Calculated properties

DFT-PBEsol predicts that YScCu [I4mm] has a density of states within about 0.4 eV of the Fermi level of 1.203 states/eV per atom.
DFT-r2SCAN predicts that Fe2Co3Pt3Ni4 [P-1] has a density of states within about 0.4 eV of the Fermi level of 0.843 states/eV per atom, a spin polarisation near the Fermi level of -65.04 %, a largest spin moment on one atom of 3.190 μB and an energy of mixing from FePt3Ni2 and FeCo3Ni2 in the P-1 structure of -2.371 meV/atom.
DFT-HSE06 gives ZrNi2Si2 [I4/mmm] a density of states within about 0.4 eV of the Fermi level of 0.386 states/eV per atom.
DFT-HSE06 gives gold substituting for molybdenum in beta-molybdenum digermanide [I4/mmm] (1-in-16 replacement) a density of states within about 0.4 eV of the Fermi level of 0.154 states/eV per atom.
DFT-r2SCAN gives a neutral copper-on-gold antisite defect in AgCu4AuSn2 [Amm2] (calculated in a cell of 32 atoms) a density of states within about 0.4 eV of the Fermi level of 0.255 states/eV per atom.
DFT-r2SCAN gives a neutral copper monovacancy (site 4 of 5) in Cu14ZnIn [P4/mmm] (calculated in a cell of 32 atoms) a density of states within about 0.4 eV of the Fermi level of 0.292 states/eV per atom.
BEEF-vdW gives CsCl-type RhIn [Pm-3m] a density of states within about 0.4 eV of the Fermi level of 0.503 states/eV per atom.
DFT-r2SCAN predicts that Lu2Ni2Sn [P4/mbm] has a density of states within about 0.4 eV of the Fermi level of 0.585 states/eV per atom.
N12 predicts that Zr2PdNi3In2 [P-4m2] has a density of states within about 0.4 eV of the Fermi level of 0.710 states/eV per atom.
DFT-HSE06 predicts that a neutral tin-on-tellurium antisite defect (site 4 of 4) in Zr3SnTe8 [P6_3mc] (calculated in a cell of 24 atoms) has a density of states within about 0.4 eV of the Fermi level of 0.282 states/eV per atom.
DFT-PBEsol gives Hf2PtAl2 [P4/mbm] a density of states within about 0.4 eV of the Fermi level of 0.412 states/eV per atom.
DFT-HSE06 gives Sc3Ge2 [R-3] a density of states within about 0.4 eV of the Fermi level of 0.473 states/eV per atom.
DFT-r2SCAN predicts that MnFe7Pt3Ni3 [P4mm] has a density of states within about 0.4 eV of the Fermi level of 0.662 states/eV per atom, a spin polarisation near the Fermi level of -53.19 % and a largest spin moment on one atom of 3.558 μB.
SOGGA gives cadmium substituting for niobium (site 2 of 2) in monoclinic niobium ditelluride (1-in-9 replacement) a density of states within about 0.4 eV of the Fermi level of 0.543 states/eV per atom.
DFT-r2SCAN predicts that ordered In0.4Ga0.2Al0.4As [C2/m] has a density of states within about 0.4 eV of the Fermi level of 0.426 states/eV per atom.
DFT (LDA) predicts that a neutral W vacancy (next to 1 Ga and 9 Si) in W2GaSi3 [P4mm] (24-atom cell) has a density of states within about 0.4 eV of the Fermi level of 0.336 states/eV per atom.